Simulation summary

With MACE-MPA-0 (machine-learned potential), we obtain for MoFe2B4 (Immm, #71) (+1% biaxial strain in the (001) plane) an E(ε) − E(0) of 2.797 meV atom⁻¹ and a mean in-plane stress (negative in compression) of 5.341 GPa.
With GFN1-xTB (tight binding), we obtain for Ti3TaC2N2 (R-3m, #166) (+2.25% biaxial strain in the (10-10) plane) an E(ε) − E(0) of 12.52 meV atom⁻¹ and a mean in-plane stress (negative in compression) of 9.206 GPa.
With GGA-PBEsol, we obtain for RaCrS2 (P4/nmm, #129) (+4.5% biaxial strain in the (001) plane) an E(ε) − E(0) of 42.08 meV atom⁻¹ and a mean in-plane stress (negative in compression) of 5.701 GPa.
With r²SCAN+D3(BJ), we obtain for WMo2S2Se4 (Cm, #8) (-1.2% biaxial strain in the (001) plane) an E(ε) − E(0) of 2.440 meV atom⁻¹ and a mean in-plane stress (negative in compression) of -1.599 GPa.
With r²SCAN, we obtain for ReSTe (F-43m, #216) (+3% biaxial strain in the (111) plane, other dimensions held) (remark: doubtful) an E(ε) − E(0) of 21.43 meV atom⁻¹.
Calculations on Hf2PtSe3Te3 (Cm, #8) (+1.6% uniaxial strain along [100], other dimensions held) with rev-vdW-DF2 yield an E(ε) − E(0) of 0.661 meV atom⁻¹ and a uniaxial stress σ (positive in tension) of 0.537 GPa.
With TM, we obtain for W2SO5 (P4mm, #99) (+3.6% shear strain between [001] and [110]) (remark: doubtful: it relaxed to a cell whose proportions differ from the given one's by over 8%) an E(ε) − E(0) of 0.072 meV atom⁻¹ and a σ_shear of 0.225 GPa.
Calculations on RuPdNi2B2 (Fmm2, #42) (-2.4% biaxial strain in the (010) plane, other dimensions held) with GGA-PBEsol yield an E(ε) − E(0) of 23.70 meV atom⁻¹ and a mean in-plane stress (negative in compression) of -16.88 GPa.
With r²SCAN, we obtain for galena (PbS) (-0.5% biaxial strain in the (110) plane) an E(ε) − E(0) of 0.480 meV atom⁻¹ and a mean in-plane stress (negative in compression) of -0.549 GPa.
Calculations on FePt3Ni8 (P2/m, #10) (+3% biaxial strain in the (100) plane, other dimensions held) with GGA-PBEsol (remark: doubtful) yield an E(ε) − E(0) of 31.65 meV atom⁻¹.
With MACE-MPA-0 (machine-learned potential), we obtain for V5Al4 (I4/mmm, #139) (+1% biaxial strain in the (110) plane) an E(ε) − E(0) of 1.620 meV atom⁻¹ and a mean in-plane stress (negative in compression) of 1.785 GPa.
With GGA-PBEsol, we obtain for AuAg4CuSn4 (Pm, #6) (+1% biaxial strain in the (001) plane) an E(ε) − E(0) of 0.847 meV atom⁻¹ and a mean in-plane stress (negative in compression) of 0.793 GPa.